trigonal Rh3P3ICl5 in P31m, trigonal / r2SCAN+D3(BJ) (remark: doubtful) / hole effective mass (harmonic mean over directions) 1.212 m_0
WMoSi2 in Imm2, on the lattice of WTiSi2 / HISS / electronic density of states near the Fermi level (within about 0.2 eV) 0.542 states/eV per atom / mean Fermi speed 6.403 10⁵ m/s
trigonal Ga2Pd2LuBa in P-3m1, trigonal / PBEsol / theoretical VBM–CBM gap 0.00 eV
Mg2AgZn3 in R-3m / PET-MAD-S 1.6 (machine-learned potential) / formation enthalpy -0.20 eV per atom
hexagonal CaBa3 in P-6m2, hexagonal / HSE06 (remark: without LO-TO splitting) / highest optical phonon frequency at Γ 105 1/cm
Ga2Al2P3Sb in Amm2 / PBEsol (remark: without LO-TO splitting) / highest optical phonon frequency at Γ 413 1/cm
orthorhombic Ru5Si in Cmmm, orthorhombic / PBEsol / average volume per atom 13.3 Å³/atom
tetragonal Au2Mn in I4/mmm, tetragonal / HSE06 / lowest zone-centre optic mode frequency (negative when imaginary) 97.77 1/cm
cubic SrBrCl in F-43m, cubic / HSE06+BSE / BSE refractive index at 589 nm 1.936
tetragonal ZnAgSc2 in P4/mmm, tetragonal / r2SCAN / average volume per atom 19.2 Å³/atom
hexagonal GaZn2Ru in P6_3/mmc, hexagonal / BLYP / theoretical VBM–CBM gap 0.00 eV
rhombohedral Rb4SeTe in R-3m, rhombohedral / vdW-DF3-opt1 / electron effective mass m* 0.29 m_0
tetragonal Fe2LuSi2 in I4/mmm, tetragonal / BLYP / average volume per atom 15.1 Å³/atom
tetragonal Ti2N2S in I4/mmm, tetragonal, at the lattice parameters of Hf2N2S / PBEsol (remark: doubtful: the gap is so narrow that the bands may be crossed or inverted) / theoretical minimum direct band gap 0.053 eV
cubic Cu2Ge in Fm-3m, cubic / LDA / average volume per atom 14.1 Å³/atom
orthorhombic Al2Ru in Fddd, orthorhombic, under biaxial strain of -1% in the (001) plane / r2SCAN / lowest zone-centre optic mode frequency (negative when imaginary) 136.1 1/cm